We ran PET-OMAD-S (machine-learned potential) on GeSi₂O₆ [#5] (+3.6% (010) biaxial strain) and found that its mean atomic volume is 14 Å³ per atom.